formula  case  functional  remark  result
near-interface Si dangling bond with three C back-bonds at SiO<sub>2</sub>/4H-SiC(11-20)  0.8 Å into the 4H-SiC from interface 1, total charge 0, reaction: Si-H + H′2 → Si-H′ + HH′  RPBE  one path at one site in one model; an end point may not be fully relaxed; the same calculation in HSE06 missed its lab check  ΔE‡ (forward) 2.59 eV
a regular Si-O bond near the interface of orthorhombic HfO2(100) on amorphous SiO2  0.6 Å into the amorphous SiO2 from interface 1, total charge 0, reaction: among the atoms of Si-O + H2O, a step that breaks Hf-O, Hf-O and O-H and forms Hf-O and O-H  RPBE  one path at one site in one model; a more direct path may be much lower; not checked against measurements  ΔE‡ (forward) 2.04 eV; reverse barrier 0.44 eV
near-interface N vacancy in Al<sub>2</sub>O<sub>3</sub>/Al<sub>0.25</sub>Ga<sub>0.75</sub>N(0001)  0.9 Å into the Al0.25Ga0.75N from interface 2, the N face, (000-1), of Al0.25Ga0.75N against Al2O3, total charge +2, reaction: H in the N vacancy → the vacancy + H on a nearby anion  HSE06  one path at one site in one model; not checked against measurements  ΔE‡ (forward) 1.95 eV
V_N near the interfaces of Si<sub>3</sub>N<sub>4</sub> on polar-terminated Al<sub>0.25</sub>Ga<sub>0.75</sub>N  1.8 Å into the amorphous Si3N4 from interface 2, the N face, (000-1), of Al0.25Ga0.75N against Si3N4, total charge +2, reaction: H in the N vacancy → the vacancy + H on a nearby anion  HISS  one path at one site in one model; not checked against measurements  ΔE‡ (forward) 3.30 eV; reverse barrier 1.42 eV; energy of reaction (final minus initial state) 1.88 eV